Fr1 Lu1 O2 in P63/mmc
functional: LDA
heat of formation: -2.9 eV/atom

ordered NbMoSe2.5Te1.5 in P3m1
functional: HSE
density of states within about 0.4 eV of the Fermi energy: 0.126 states/eV per atom
spin polarization near E_F: -41.90 %
largest single-site spin moment (m_max): 0.627 Bohr magnetons